crystal	space group	case	theory	remark	result	observed
Ca2Mg4Zn	R-3m	-	DFT (r2SCAN)	-	E$_f$ -0.06 eV atom⁻¹	-
In$_2$Al$_5$As$_5$Sb$_2$	Cm	neutral indium-on-aluminum antisite ($\mathrm{In_{Al}}$) (site 2 of 5), vs. pure elements, 42 atoms/cell	TM	doubtful: it includes the strain energy of another functional's geometry	energy of formation 0.33 eV	-
CsMgKTe$_2$	C2/m	-	DFT-PBEsol	doubtful	hole conductivity effective mass (directional harmonic mean) 1.105 m₀	-
L12 PtNi$_3$	Pm$\bar{3}$m	substitutional tungsten on the platinum site ($\mathrm{W_{Pt}}$), site fraction 1/8	PBEsol+DMFT	-	highest long-lived on-site d-electron moment in the paramagnetic (PM) phase 0.289 μB; max. instantaneous d moment 1.053 μB	-
TaW$_6$(10$\bar{1}$0) slab	R$\bar{3}$	3.4 Å thick layer	hybrid DFT (HSE06)	-	average DOS within approximately ±0.2 eV of the Fermi level 0.717 states/eV per atom	-
Sn$_5$SiGe$_6$	P1	substitutional lead on the tin site ($\mathrm{Pb_{Sn}}$) (next to 3 Ge and 1 Sn), site fraction 1/10	DFT (r2SCAN)	-	substitution energy E$_{sub}$ 0.47 eV	-
N$_2$S$_3$Cl$_2$	-	substitutional arsenic on the sulfur site ($\mathrm{As_{S}}$) (site 3 of 3) in a sheet, site fraction 1/15	DFT (r2SCAN)	-	length of lattice vector a 5.501 Å; unit cell dimension b 6.576 Å; thickness t measured between outermost atomic centres 3.044 Å; avg. dopant–NN distance 1.840 Å; change in the in-plane area per atom 0.544 %	-
MoRh$_3$Al$_2$(110) slab	P4/mmm	6.1 Å thick layer	r2SCAN+rVV10	-	average DOS within approximately ±0.2 eV of the Fermi level 0.658 states/eV per atom	-
Ta$_2$NbVN$_4$(11$\bar{2}$0) slab	P$\bar{6}$m2	5.8 Å thick layer	DFT (r2SCAN)	-	WF 4.24 eV	-
HgZnSSe	Pm	(010) surface, 6.0 Å film	hybrid DFT (HSE06)	-	average nearest-neighbour interatomic distance 2.384 Å; film thickness measured between the outermost atomic centers 4.332 Å; shortest nearest-neighbor distance 2.268 Å	-
Ru$_2$AuAl$_3$	P4/mmm	-	SevenNet-0 (machine-learned potential)	-	bulk modulus B$_0$ 135 GPa	-
SrAu$_2$Zn$_2$	I4/mmm	substitutional cadmium on the zinc site ($\mathrm{Cd_{Zn}}$), x_Cd = 10%	PBEsol+SOC	-	average DOS within approximately ±0.4 eV of the Fermi level 0.409 states/eV per atom	-
Ca$_2$Ni$_4$PAs$_3$	P$\bar{4}$m2	-	r2SCAN+SOC	-	average DOS within approximately ±0.4 eV of the Fermi level 0.570 states/eV per atom	-
MoFePtNi	-	(100) film, about 7 Å thick	optPBE-vdW	-	WF 4.90 eV	-
θ-Al$_2$O$_3$	-	substitutional molybdenum on the aluminum site ($\mathrm{Mo_{Al}}$) (6-fold site), site fraction 1/12	r2SCAN+rVV10	doubtful: differences from other cells or methods may come from unequal k-meshes, smearings or other settings	largest on-site spin moment 1.907 μB	-
InAlTe$_2$(11$\bar{2}$0) slab	R3m	10.1 Å thick layer	DFT (LDA)	doubtful: it includes the strain energy of another functional's geometry	specific surface energy 0.34 J m⁻²	-
RhAg$_2$F$_8$(100) slab	C2/m	4.8 Å thick layer	AM05	-	WF 6.95 eV	-
V$_6$Nb	R$\bar{3}$	-	r2SCAN+SOC	-	average DOS within approximately ±0.4 eV of the Fermi level 1.490 states/eV per atom	-
Fe$_4$Ir$_7$Ni	P$\bar{3}$m1	substitutional ruthenium on the iron site ($\mathrm{Ru_{Fe}}$) (site 1 of 2), x_Ru = 25%	DFT (LDA)	-	average DOS within approximately ±0.4 eV of the Fermi level 1.254 states/eV per atom; electron spin polarization in an energy window around E$_F$ -3.08 %; total spin moment m$_s$ of the cell 5.107 μB; largest on-site spin moment 2.418 μB	-
AlBAs$_2$(11$\bar{2}$0) slab	R3m	5.5 Å thick layer	PET-MAD-S 1.6 (machine-learned potential)	-	specific surface energy 0.74 J m⁻²	-
Pb$_4$SnS$_2$Se$_3$	R3m	substitutional chlorine on the selenium site ($\mathrm{Cl_{Se}}$) (site 3 of 3), site fraction 1/12	hybrid DFT (HSE06)	doubtful: it includes the strain energy of another functional's geometry	substitution energy E$_{sub}$ -0.04 eV	-
CdAs2	Pna21	(100) surface, 10.3 Å film	hybrid DFT (HSE06)	-	calculated E$_{gap}$ 1.66 eV	bulk CdAs2 (I4122): band gap = 1.0 eV (298 K)
ZrSnS4	Pmc21	sheet, 2 layers	HSE06+D3	-	average nearest-neighbour interatomic distance 2.545 Å; thickness t measured between outermost atomic centres 9.055 Å; average layer-to-layer distance 6.146 Å	-
CsRb2MgBr5	Immm	(100) surface, 5.2 Å film	DFT (r2SCAN)	-	CBM depth below vacuum 1.18 eV	-
VRuO$_3$(010) slab	P$\bar{1}$	8.5 Å thick layer	DFT (r2SCAN)	doubtful	average nearest-neighbour interatomic distance 1.881 Å; film thickness measured between the outermost atomic centers 8.020 Å; shortest nearest-neighbor distance 1.706 Å	-
Cd$_6$S$_4$SeTe	P3m1	neutral cadmium monovacancy ($\mathrm{V_{Cd}}$) (site 4 of 6), vs. pure elements, 36 atoms/cell	hybrid DFT (HSE06)	doubtful: it includes the strain energy of another functional's geometry	energy of formation 4.08 eV	-
CaNiAsN	P4/nmm	-	BEEF-vdW	-	average DOS within approximately ±0.2 eV of the Fermi level 0.435 states/eV per atom	-
TiAu2Al	Fm-3m	Pt substituting for Au, 1 in 16	DFT (r2SCAN)	-	length of lattice vector a 6.402 Å; mean dopant–neighbour distance over the 8 closest atoms 2.702 Å; change in average atomic volume -0.461 %	-
CdSn2O2Br2	-	sheet	DFT (r2SCAN)	-	length of lattice vector a 3.733 Å; unit cell dimension b 12.70 Å; thickness t measured between outermost atomic centres 3.979 Å	-
Cd$_3$Zn$_2$SeTe$_4$(100) slab	Imm2	8.8 Å thick layer	hybrid DFT (HSE06)	-	ionisation energy 5.75 eV	-
YLuO$_3$	R3c	-	DFT-PBEsol	-	volume 13.8 Å3/atom	-
BaO	P4$_2$/mnm	substitutional yttrium on the barium site ($\mathrm{Y_{Ba}}$), site fraction 1/16	hybrid DFT (HSE06)	-	calculated maximum gap around the Fermi energy 2.651 eV; calculated E$_{LUMO}$ − E$_{HOMO}$ 0.000 eV	undoped BaO (rocksalt, Fm-3m): band gap = 4.0 eV